HSE06-D3//r2SCAN+rVV10 run on H2O adsorbed on α-quartz SiO2(0001) with 9.7 F per nm², coverage 0.70 per nm², intact (remark: not checked against measurements) finished: adsorption energy (negative if bound) = -0.28 eV